{"compound": "Ga-Zn-O in the amorphous phase (Ga:Zn at. ratio 5:1)", "system": "O atom (bonded to 3 Ga; 2.83 Å from the defect) at interstitial H (charge +1; as a hydroxyl; nearest metals Ga at 2.4 Å, Zn at 2.6 Å, Ga at 2.6 Å, Zn at 3.1 Å and Ga at 3.1 Å)", "method": "DFT (r2SCAN)", "remark": "such values missed their lab check; a learned potential made the glass; includes a lasting rearrangement of the glass", "¹⁷O NMR quadrupolar coupling parameter C_Q [MHz]": 5.78, "electric-field-gradient (EFG) asymmetry η": 0.30}
{"compound": "Ga-Zn-O in the amorphous phase (Ga:Zn at. ratio 1:1)", "system": "O atom (bonded to 1 Ga and 2 Zn; 3.41 Å from the defect) at interstitial H (charge +1; as a hydroxyl; nearest metals Zn at 2.2 Å, Zn at 2.5 Å, Ga at 2.7 Å, Zn at 2.7 Å and Ga at 2.8 Å)", "method": "DFT (r2SCAN)", "remark": "such values missed their lab check; a learned potential made the glass; includes a lasting rearrangement of the glass", "¹⁷O NMR quadrupolar coupling parameter C_Q [MHz]": 4.57, "electric-field-gradient (EFG) asymmetry η": 0.32}
{"compound": "a-InGaZnO4 obtained at a quenching rate of 3 K ps⁻¹", "system": "O atom (bonded to 2 In, 1 Ga and 1 Zn at 1.83 to 2.33 Å), quenched structure 6, no defects", "method": "LAK on r2SCAN geometries", "remark": "such values missed their lab check; a learned potential made the glass", "¹⁷O NMR quadrupolar coupling parameter C_Q [MHz]": -2.51}
{"compound": "amorphous indium gallium zinc oxide with an atomic ratio of In:Ga:Zn = 2:1:3", "system": "O atom (bonded to 1 Ga and 3 Zn; 3.19 Å from the defect) at an O vacancy holding one H (charge +1; as H on metal; the missing O was bonded to 2 In and 1 Ga; nearest metals In at 2.1 Å, In at 2.3 Å, Ga at 2.7 Å, Zn at 3.0 Å and Ga at 3.2 Å)", "method": "LAK on r2SCAN geometries", "remark": "such values missed their lab check; a learned potential made the glass; includes a lasting rearrangement of the glass", "¹⁷O NMR quadrupolar coupling parameter C_Q [MHz]": -3.05}
{"compound": "In-Zn-O in the amorphous phase (In:Zn at. ratio 1:2)", "system": "O atom (neighbours Zn at 1.96 Å (which has 4 O), Zn at 1.99 Å (4 O), In at 2.17 Å (6 O), In at 2.21 Å (5 O); 2.61 Å from the defect) at interstitial H (charge -1; as H on metal; nearest metals Zn at 1.8 Å, In at 2.0 Å, Zn at 2.8 Å, Zn at 3.0 Å and In at 3.0 Å)", "method": "LAK on r2SCAN geometries", "remark": "such values missed their lab check; a learned potential made the glass; usually not the lowest form at this charge; the sign means little, as η is near 1", "¹⁷O NMR quadrupolar coupling parameter C_Q [MHz]": 1.54, "electric-field-gradient (EFG) asymmetry η": 0.83}
{"compound": "amorphous indium gallium zinc oxide with an atomic ratio of In:Ga:Zn = 1:3:6", "system": "O atom (bonded to 1 Ga and 3 Zn; 2.71 Å from the defect) at an O vacancy holding one H (charge -1; as H on metal; the missing O was bonded to 1 Ga and 3 Zn; nearest metals Ga at 1.8 Å, Zn at 2.0 Å, Zn at 2.0 Å, Zn at 2.6 Å and In at 3.3 Å)", "method": "LAK on r2SCAN geometries", "remark": "such values missed their lab check; a learned potential made the glass; it may ionize in a larger cell; metals trap two of the electrons, and in HSE06 such forms are almost never as stable as charge +1", "¹⁷O NMR quadrupolar coupling parameter C_Q [MHz]": -1.94}
{"compound": "In-Ga-O in the amorphous phase (In:Ga at. ratio 1:5)", "system": "O atom (bonded to 1 In and 2 Ga; 3.03 Å from the defect) at an O vacancy holding one H (charge +1; as H on metal; the missing O was bonded to 1 In and 2 Ga; nearest metals Ga at 1.8 Å, In at 2.3 Å, Ga at 3.0 Å, Ga at 3.6 Å and Ga at 3.7 Å)", "method": "HSE06 on r2SCAN geometries", "remark": "such values missed their lab check; a learned potential made the glass; includes a lasting rearrangement of the glass", "¹⁷O NMR quadrupolar coupling parameter C_Q [MHz]": 3.90}
{"compound": "In-Zn-O in the amorphous phase (In:Zn at. ratio 5:1)", "system": "O atom (bonded to 3 In and 1 Zn; 3.67 Å from the defect) at interstitial H (charge -1; as a hydroxyl; nearest metals Zn at 2.2 Å, In at 2.4 Å, In at 2.5 Å, In at 2.7 Å and In at 3.1 Å)", "method": "DFT (r2SCAN)", "remark": "such values missed their lab check; a learned potential made the glass; the structure isn't a minimum in HSE06; it may ionize in a larger cell; metals trap two of the electrons, and in HSE06 such forms are almost never as stable as charge +1; includes a lasting rearrangement of the glass", "¹⁷O NMR quadrupolar coupling parameter C_Q [MHz]": 1.34, "electric-field-gradient (EFG) asymmetry η": 0.85}
{"compound": "In-Zn-O in the amorphous phase (In:Zn at. ratio 2:1)", "system": "O atom (bonded to 3 In and 1 Zn at 2.04 to 2.28 Å) (the higher in coupling of 2 such), quenched structure 7, no defects", "method": "r2SCAN with semicore states", "remark": "such values missed their lab check; a learned potential made the glass", "¹⁷O NMR quadrupolar coupling parameter C_Q [MHz]": 2.60}
{"compound": "amorphous indium gallium zinc oxide with an atomic ratio of In:Ga:Zn = 2:1:1", "system": "O atom (bonded to 2 In and 1 Ga; 2.81 Å from the defect) at an O vacancy holding one H (charge -1; as H on metal; the missing O was bonded to 3 In and 1 Zn; nearest metals Zn at 1.7 Å, In at 1.9 Å, In at 2.0 Å, In at 2.4 Å and Ga at 3.7 Å)", "method": "HSE06 on r2SCAN geometries", "remark": "such values missed their lab check; a learned potential made the glass; it may ionize in a larger cell; metals trap two of the electrons, and in HSE06 such forms are almost never as stable as charge +1; the sign means little, as η is near 1", "¹⁷O NMR quadrupolar coupling parameter C_Q [MHz]": 4.75}
{"compound": "In-Zn-O in the amorphous phase (In:Zn at. ratio 1:3)", "system": "O atom (bonded to 1 In and 3 Zn; 2.81 Å from the defect) at an O vacancy holding one H (charge -1; as H on metal; the missing O was bonded to 2 In and 2 Zn; nearest metals Zn at 1.9 Å, In at 1.9 Å, Zn at 2.1 Å, In at 2.4 Å and Zn at 2.7 Å)", "method": "LAK on r2SCAN geometries", "remark": "such values missed their lab check; a learned potential made the glass; it may ionize in a larger cell; metals trap two of the electrons, and in HSE06 such forms are almost never as stable as charge +1", "¹⁷O NMR quadrupolar coupling parameter C_Q [MHz]": 2.81}
{"compound": "In-Zn-O in the amorphous phase (In:Zn at. ratio 1:5)", "system": "O atom (bonded to 2 In and 1 Zn; 3.28 Å from the defect) at interstitial H (charge -1; as H on metal; nearest metals Zn at 1.7 Å, Zn at 1.7 Å, Zn at 2.9 Å, Zn at 3.1 Å and Zn at 3.2 Å)", "method": "HSE06 on r2SCAN geometries", "remark": "such values missed their lab check; a learned potential made the glass; usually not the lowest form at this charge", "¹⁷O NMR quadrupolar coupling parameter C_Q [MHz]": 4.79}
{"compound": "amorphous indium gallium zinc oxide with an atomic ratio of In:Ga:Zn = 2:3:1", "system": "O atom (bonded to 1 In, 2 Ga and 1 Zn at 1.88 to 2.33 Å), quenched structure 6, no defects", "method": "r2SCAN with semicore states", "remark": "such values missed their lab check; a learned potential made the glass", "¹⁷O NMR quadrupolar coupling parameter C_Q [MHz]": 4.04}
{"compound": "In-Ga-O in the amorphous phase (In:Ga at. ratio 3:1)", "system": "O atom (bonded to 2 In and 1 Ga; 2.06 Å from the defect) at an O vacancy (charge +2; the missing O was bonded to 2 In and 2 Ga; nearest metals Ga at 2.3 Å, In at 2.3 Å, Ga at 2.4 Å, In at 2.6 Å and Ga at 3.4 Å)", "method": "HSE06 on r2SCAN geometries", "remark": "such values missed their lab check; a learned potential made the glass; includes a lasting rearrangement of the glass", "¹⁷O NMR quadrupolar coupling parameter C_Q [MHz]": 6.69}
{"compound": "amorphous indium gallium zinc oxide with an atomic ratio of In:Ga:Zn = 3:1:2", "system": "O atom (bonded to 3 In and 1 Zn; 3.79 Å from the defect) at interstitial H (charge -1; as a hydroxyl; nearest metals Ga at 2.3 Å, In at 2.6 Å, In at 2.8 Å, In at 2.8 Å and Ga at 3.0 Å)", "method": "LAK on r2SCAN geometries", "remark": "such values missed their lab check; a learned potential made the glass; it may ionize in a larger cell; metals trap two of the electrons, and in HSE06 such forms are almost never as stable as charge +1", "¹⁷O NMR quadrupolar coupling parameter C_Q [MHz]": -2.47}
{"compound": "amorphous indium gallium zinc oxide with an atomic ratio of In:Ga:Zn = 1:2:1", "system": "O atom (bonded to 2 Ga and 2 Zn; 2.53 Å from the defect) at interstitial H (charge +1; as a hydroxyl; nearest metals Ga at 2.4 Å, Ga at 2.4 Å, Zn at 2.6 Å, Zn at 2.7 Å and In at 2.8 Å)", "method": "LAK on r2SCAN geometries", "remark": "such values missed their lab check; a learned potential made the glass; the sign means little, as η is near 1", "¹⁷O NMR quadrupolar coupling parameter C_Q [MHz]": 1.23}